DFT results

HSE06 predicts that the Mn_i-Au_Si associate in diamond cubic Si (charge +1, spin 3/2, about C3v symmetry, nucleus: Si with 4 Si at 2.34 to 2.42 Å and 1 Mn at 2.51 Å, 2.51 Å from the atom with the most spin, mean of 3 alike) (remark: may be spin-contaminated; sensitive to the k-mesh) has a site spin magnetisation (Voronoi-cell integration) of 0.042 electrons, a site-projected net spin of s character (PAW sphere) of -0.001 electrons, an integrated p spin density inside the atomic PAW sphere of 0.011 electrons and a d-projected spin magnetization within the atom's PAW sphere of 0.003 electrons. PBEsol on HSE06 geometries gives the H_i-V_O associate in zircon (ZrSiO4) (charge -2, spin 1/2, about C1 symmetry, nucleus: Si with 4 O at 1.59 to 1.64 Å, 3.23 Å from the atom with the most spin) a site spin magnetisation (Voronoi-cell integration) of 0.004 electrons.